compound & symmetry & system & method & remark & result \\
\hline
Ru(0001) + 7.9 Cl/nm² (adsorbed on the bare surface) & - & removal of one surface atom as RuCl4(g), surface unit cell of 0.76 nm² & rev-vdW-DF2//r2SCAN+rVV10 & not checked against measurements; an upper bound & removal energy (at the easiest site found, with any ligands taken from the surface) 8.25 eV \\
β-phase Si₃N₄(0001) with surface group densities of 6.0 nm⁻² (NH₂) and 6.0 nm⁻² (NH) & - & reaction N-H* + SiH2I2 → N-SiH2I* + HI (first ligand exchange), surface cell area 1.50 nm² & transition-state theory on ωB97M-V//r2SCAN+rVV10 with a CCSD(T) cluster correction & r2SCAN+rVV10 missed its lab check on barriers; the products lie above the transition state & log10 of the rate constant of crossing the barrier in s⁻¹ (from the adsorbed state, 300 °C) 10.2; log10 of the rate constant of crossing the barrier in s⁻¹ (from the adsorbed state, 400 °C) 10.5 \\
amorphous In-Ga oxide (In:Ga = 1:5) & - & Ga atom (bonded to 4 O; 3.42 Å from the defect) at interstitial H (charge +1; as a hydroxyl; nearest metals In at 2.4 Å, Ga at 2.5 Å, In at 2.6 Å, Ga at 3.0 Å and Ga at 3.4 Å) & r2SCAN & such values missed their lab check; a learned potential made the glass & quadrupole coupling C_Q of ⁷¹Ga 16.0 MHz; field-gradient asymmetry η 0.85 \\
pristine bixbyite Y₂O₃(111) surface & - & reaction YCl3* + PMe3(g) → YCl3(PMe3)* at a top Y atom (originally bonded to 5 O), surface unit cell of 1.94 nm² & rev-vdW-DF2//r2SCAN+rVV10 & not checked against measurements; a state may be metastable & reaction energy of the ligand's uptake -0.87 eV \\
Gd-substituted wurtzite Al₀.₆₇Sc₀.₃₃N (16.7% cation-site substitution) & - & zero stress, single Al₂₄Sc₁₆Gd₈N₄₈ SQS, homogeneous polarization switching via the nonpolar h-BN-like phase & r2SCAN & not checked against measurements & switching barrier 120.3 meV per formula unit; energy of the reversed state relative to the start, with the dopants left in place -0.8 meV per formula unit \\
reaction Ta(CH₃)₃Cl₂* + Si* → Ta(CH₃)₃Cl* + SiCl* on Si-terminated TaSi₂(101̄2) & - & - & rev-vdW-DF2 & this method missed its lab check; a lower path, on which other bonds change too, may exist & activation barrier from the separately adsorbed reactants 1.42 eV \\
C & Fd3̄m & S on a lattice site (SC), Δμi = 0 for all elements, relative to the elemental phases & HSE06 & not checked against measurements & formation energy with Fermi level in mid gap 9.92 eV; most stable charge with Fermi level in mid gap 1 e; formation energy with Fermi level at valence band top (charge +2) 4.74 eV; formation energy with Fermi level at valence band top (charge +1) 7.28 eV; formation energy with Fermi level at valence band top (charge 0) 10.90 eV; formation energy with Fermi level at valence band top (charge -1) 16.04 eV \\
amorphous Al₂O₃ on an amorphous InGa₃Zn₂O₈ substrate & - & In atom (bonded to 5 O at 2.04 to 2.30 Å; 2.8 Å from the defect's centre; 2.4 Å into the amorphous InGa3Zn2O8 from the interface) at an O vacancy with added 2 H (charge +2; 0.9 Å into the amorphous InGa3Zn2O8 from the interface) in a stack & HSE06 ΔSCF & atoms' shifts narrowly missed their lab check; one small model of the interface; includes a wider rearrangement of the stack & core-level In 3d binding-energy shift (relative to the same atom without the defect) 0.41 eV \\
amorphous phase of In-Ga-Zn-O with 1:3:2 cation stoichiometry & - & In atom (bonded to 5 O; 3.00 Å from the defect) at interstitial H (charge -1; as a hydroxyl; nearest metals Ga at 2.5 Å, Zn at 2.5 Å, Ga at 2.6 Å, In at 3.0 Å and Zn at 3.4 Å) & r2SCAN & not checked against measurements; a learned potential made the glass; metals trap two of the electrons, and in HSE06 such forms are almost never as stable as charge +1; without the cell's charged background, about 0.2 eV higher per unit of positive charge; with the core hole its sign may differ & initial-state In 1s binding-energy shift (relative to its element's mean in the defect-free film) 0.18 eV; initial-state In 1s binding-energy shift (relative to the same atom without the defect) -0.01 eV \\
pristine Cu(111) surface & - & reaction Et* → CH2=CH2* + H* (ligand's decomposition on a metal; following C2H6 → Et* + H), surface cell area 0.88 nm² & RPBE//r2SCAN+rVV10 & not checked against measurements & reaction energy 0.37 eV; reaction energy (to the product, at the best site found) 0.19 eV \\
an O dangling bond (backed by one Si) near the interface of SiO2 on the polar faces of 4H-SiC & - & 3.3 Å into the amorphous SiO2 from interface 1, the Si face, (0001), of 4H-SiC against SiO2, total charge 0, reaction: O-H → bare O + H in a nearby bond & RPBE + transition-state theory with a kT/h prefactor & one path at one site in one model; the bonds that change differ from those named; not checked against measurements & log10 of the zero-point-corrected forward rate per second (at 125 °C) -15.6; log10 of the zero-point-corrected forward rate per second (at 400 °C) -3.7; log10 of the zero-point-corrected reverse rate per second (at 125 °C) 4.9; log10 of the zero-point-corrected reverse rate per second (at 400 °C) 8.4 \\
the gas-phase reaction ScCp2Cl → ScCp2 + Cl & - & - & ωB97M-V//PBE0-D3(BJ) & not checked against measurements & bond dissociation enthalpy at 298 K 484.4 kJ/mol; Gibbs energy of reaction at 298 K and 1 bar 442 kJ/mol; Gibbs energy of reaction at 500 K and 1 bar 414 kJ/mol; Gibbs energy of reaction at 700 K and 1 bar 386 kJ/mol \\
gaseous MoF5(OH) & - & name: pentafluoro(hydroxo)molybdenum & r2SCAN-D4//ωB97X-D3(BJ) & not checked against measurements & vertical ionization energy 13.11 eV; adiabatic ionization energy 11.65 eV; vertical electron affinity 2.48 eV; adiabatic electron affinity 3.28 eV; anion vertical detachment energy 3.64 eV \\
amorphous phase of In-Ga-Zn-O with 2:2:1 cation stoichiometry & - & In atom (bonded to 6 O at 2.05 to 2.60 Å), pristine, quenched model 3 & LAK on r2SCAN geometries & such values missed their lab check, which had only other elements; a learned potential made the glass & quadrupole coupling C_Q of ¹¹⁵In -264 MHz \\
hydroxylated monoclinic HfO2(001), with 7.6 bridging OH per nm² & - & reaction O-H* + HfCl4 → O-HfCl3* + HCl (first ligand exchange), 1.06 nm² cell & RPBE//r2SCAN+rVV10 & r2SCAN+rVV10 missed its lab check on barriers; a higher saddle may lie on the way; a lower path may exist; the saddle covers only a later part of the step & activation barrier (from the adsorbed state) 1.62 eV; transition-state energy (relative to the separated reactants) 1.09 eV; reverse barrier (from the adsorbed products) 0.74 eV \\
gaseous GeOCl2⁻ & - & doublet, anion of: dichlorooxogermanium & ωB97X-D3(BJ) & - & Ge-O distance 1.673 Å; Ge-Cl distance (center to ligand) 2.273 Å; Cl-Ge-Cl angle 99 degrees; Cl-Ge-O angle 114 degrees \\
amorphous SiO2 with 4.1 OH per nm² & - & O atom (in a molecule with no bond to the surface; bonded to C; accepting 2 H bonds from O) of intact adsorbed acetylacetone (enol), coverage 0.69 per nm² & r2SCAN+rVV10 & one small patch, and a learned potential made the glass; the surface is metastable, as it has a lower form & bond length O-C 1.27 Å; shortest hydrogen-bond length from H to its acceptor (accepted from O) 1.45 Å; height above the adsorbate-free surface's top heavy atom -0.3 Å \\
amorphous phase of In-Ga-Zn-O with 5:1:3 cation stoichiometry & - & In atom (bonded to 5 O; 2.87 Å from the defect) at an O vacancy (charge +2; the missing O was bonded to 3 In and 1 Zn; nearest metals Zn at 2.1 Å, In at 2.5 Å, In at 2.8 Å, In at 2.9 Å and Zn at 3.2 Å) & HSE06 on r2SCAN geometries & such values missed their lab check, which had only other elements; a learned potential made the glass; includes a lasting rearrangement of the glass & quadrupole coupling C_Q of ¹¹⁵In -120 MHz \\
(La, F)-codoped Hf₀.₅Zr₀.₅O₂ in the antipolar Pbca structure (12.5% cation and 6.25% anion substitution, respectively) & - & zero stress, one Hf₁₄Zr₁₄La₄O₆₀F₄ special quasirandom structure (SQS) & r2SCAN+rVV10 & not checked against measurements & energy relative to the polar Pca21 phase -5.2 meV per formula unit \\
hcp Ru(0001) / R-3m CaSi2(11-20) junction & - & written bottom/top, 32:3 surface unit cells matched, mismatch strain up to 1.1%, each crystal twisted by 16° from the previous one (close-packed rows) & r2SCAN & an idealized interface; a lower structure may exist & net Bader charge per area of the lower Ru -4.1 e/nm²; net Bader charge per area of the upper CaSi2 4.1 e/nm² \\
aqueous-phase scission of the germanium–tellurium bond in GeH₂(OH)-TeGeH₃ (a molecular model for GeTe) by H₃PO₄ & - & adduct-free direct pathway, 1 M etchant, 3 added explicit waters & LC-ωPBE-D3(BJ)/SMD//B3LYP-D4 & this method missed its lab check; the vibrations don't confirm a saddle & Gibbs energy barrier at 25 °C (largest rise from the reactants or any minimum reached first) 73.9 kJ/mol; log10 of the Eyring rate per bond in s⁻¹ (25 °C, 1 mol/L of etchant) -0.2 \\
amorphous Al₂O₃ with 7.2×10¹⁴ OH/cm² & - & reaction O-H* + Ru(EtCp)2 → O-Ru(EtCp)* + EtCpH (Ru(EtCp)2 = bis(ethylcyclopentadienyl)ruthenium) at a full inhibitor layer of acetylacetone (enol) (bound by Hacac + OH* → C5H7O2* + H2O; 3.6 per nm²), less one molecule per cell,, 1.11 nm² surface unit cell & optB88-vdW//r2SCAN+rVV10 & not checked against measurements; one patch of a glass that a learned potential made; the slab has a lower form & reaction energy (from the separated reactants to the adsorbed products) 1.42 eV \\
the gas-phase ion-pair formation e⁻ + Ru(CO)2(PMe3) → Ru(CO)2⁻ + PMe3⁺ + e⁻ & - & - & r2SCAN-D4//ωB97X-D3(BJ) & not checked against measurements & thermochemical threshold energy at 0 K 7.99 eV \\
amorphous phase of In-Ga-Zn-O with 1:1:2 cation stoichiometry & - & O atom (bonded to 2 Ga and 1 Zn at 1.91 to 1.95 Å), pristine, quenched model 6 & r2SCAN & such values missed their lab check; a learned potential made the glass & quadrupole coupling C_Q of ¹⁷O 4.56 MHz; field-gradient asymmetry η 0.67 \\